DFT results

- W2Mn4GeSi (space group P4/mmm): HSE12 (remark: without LO-TO splitting) ω_max(Γ) 386 1/cm
- LaRuPtSi2 (space group P4/nmm, tetragonal): SevenNet-l3i5 (machine-learned potential) (remark: without LO-TO splitting) ω_max(Γ) 336 1/cm
- V5ReRu4 (space group P4/mmm, tetragonal): MACE-MPA-0 (machine-learned potential) (remark: without LO-TO splitting) ω_max(Γ) 289 1/cm
- Na2YSbTe4 (space group P2/m, monoclinic): GGA-PBEsol (remark: without LO-TO splitting) ω_max(Γ) 180 1/cm